Calculated properties

crystal	system	theory	remark	result
non-crystalline In-Ga oxide of metal composition In:Ga = 1:5	O atom (bonded to 1 In and 3 Ga; 2.70 Å from the defect) at interstitial H (charge +1; as a hydroxyl; nearest metals Ga at 2.5 Å, In at 2.6 Å, Ga at 2.6 Å, In at 2.6 Å and Ga at 2.7 Å)	r2SCAN meta-GGA	such values missed their lab check; a learned potential made the glass	quadrupole coupling C_Q of ¹⁷O 3.13 MHz; field-gradient asymmetry η 0.09
amorphous InGaZnO₄ generated with a cooling rate of 3 K/ps	O atom (bonded to 2 In and 1 Ga at 1.81 to 2.10 Å), defect-free, quenched sample 6	HSE06 on r2SCAN geometries	such values missed their lab check; a learned potential made the glass	quadrupole coupling C_Q of ¹⁷O 6.17 MHz
non-crystalline In-Ga oxide of metal composition In:Ga = 3:1	O atom (bonded to 4 In; to 3 In and 1 Ga without the defect; 2.48 Å from the defect) at an O vacancy holding one H (charge +1; as H on metal; the missing O was bonded to 4 In; nearest metals In at 2.2 Å, In at 2.3 Å, In at 2.3 Å, In at 2.4 Å and In at 3.6 Å)	LAK on r2SCAN geometries	such values missed their lab check; a learned potential made the glass	quadrupole coupling C_Q of ¹⁷O 2.62 MHz
non-crystalline In-Zn oxide of metal composition In:Zn = 5:1	O atom (bonded to 3 In and 1 Zn; to 4 In without the defect; 3.36 Å from the defect) at interstitial H (charge -1; as a hydroxyl; nearest metals In at 2.6 Å, In at 2.7 Å, In at 2.7 Å, In at 3.0 Å and In at 3.1 Å)	HSE06 on r2SCAN geometries	such values missed their lab check; a learned potential made the glass; it may ionize in a larger cell; metals trap two of the electrons, and in HSE06 such forms are almost never as stable as charge +1; includes a lasting rearrangement of the glass	quadrupole coupling C_Q of ¹⁷O -1.75 MHz
amorphous InGaZnO_x (In/Ga/Zn molar ratio 3/2/1)	O atom (bonded to 2 In and 1 Ga at 1.83 to 2.18 Å), defect-free, quenched sample 3	HSE06 on r2SCAN geometries	such values missed their lab check; a learned potential made the glass	quadrupole coupling C_Q of ¹⁷O 4.69 MHz
amorphous InGaZnO_x (In/Ga/Zn molar ratio 4/1/1)	O atom (bonded to 3 In; 2.78 Å from the defect) at an O vacancy holding two H (charge +2; as one H on metal and a hydroxyl; the missing O was bonded to 4 In; nearest metals In at 2.1 Å, In at 2.3 Å, In at 2.5 Å, In at 2.6 Å and Ga at 3.3 Å)	r2SCAN meta-GGA	such values missed their lab check; a learned potential made the glass	quadrupole coupling C_Q of ¹⁷O 5.41 MHz; field-gradient asymmetry η 0.25
non-crystalline In-Zn oxide of metal composition In:Zn = 2:1	O atom (bonded to 2 In and 2 Zn; 3.62 Å from the defect) at interstitial H (charge +1; as a hydroxyl; nearest metals In at 2.6 Å, In at 2.6 Å, In at 2.7 Å, Zn at 2.8 Å and Zn at 2.9 Å)	LAK on r2SCAN geometries	such values missed their lab check; a learned potential made the glass	quadrupole coupling C_Q of ¹⁷O 2.01 MHz
non-crystalline Ga-Zn oxide of metal composition Ga:Zn = 1:1	O atom (bonded to 2 Ga and 1 Zn; 3.08 Å from the defect) at an O vacancy (charge +2; the missing O was bonded to 1 Ga and 2 Zn; nearest metals Ga at 2.3 Å, Zn at 2.4 Å, Zn at 2.9 Å, Ga at 2.9 Å and Ga at 3.1 Å)	r2SCAN meta-GGA	such values missed their lab check; a learned potential made the glass	quadrupole coupling C_Q of ¹⁷O 6.41 MHz; field-gradient asymmetry η 0.15
amorphous In-Ga-Zn oxide (In:Ga:Zn = 1:3:6)	O atom (bonded to 1 In, 1 Ga and 2 Zn at 1.89 to 2.36 Å), defect-free, quenched sample 6	r2SCAN meta-GGA	such values missed their lab check; a learned potential made the glass	quadrupole coupling C_Q of ¹⁷O 3.42 MHz; field-gradient asymmetry η 0.64
non-crystalline In-Ga oxide of metal composition In:Ga = 1:1	O atom (bonded to 2 In and 2 Ga; 3.89 Å from the defect) at interstitial H (charge -1; as a hydroxyl; nearest metals Ga at 2.3 Å, Ga at 2.6 Å, In at 2.6 Å, Ga at 2.6 Å and In at 2.7 Å)	HSE06 on r2SCAN geometries	such values missed their lab check; a learned potential made the glass; metals trap two of the electrons, and in HSE06 such forms are almost never as stable as charge +1; includes a lasting rearrangement of the glass	quadrupole coupling C_Q of ¹⁷O -2.14 MHz
non-crystalline Ga-Zn oxide of metal composition Ga:Zn = 2:1	O atom (bonded to 2 Ga and 1 Zn; 2.77 Å from the defect) at an O vacancy holding one H (charge +1; as H on metal; the missing O was bonded to 3 Ga; nearest metals Ga at 1.8 Å, Ga at 1.9 Å, Ga at 2.9 Å, Ga at 3.5 Å and Zn at 3.5 Å)	HSE06 on r2SCAN geometries	such values missed their lab check; a learned potential made the glass	quadrupole coupling C_Q of ¹⁷O 5.02 MHz
amorphous InGaZnO_x (In/Ga/Zn molar ratio 1/2/1)	O atom (bonded to 2 In and 2 Zn at 1.96 to 2.10 Å), defect-free, quenched sample 6	r2SCAN meta-GGA	such values missed their lab check; a learned potential made the glass	quadrupole coupling C_Q of ¹⁷O -2.17 MHz; field-gradient asymmetry η 0.65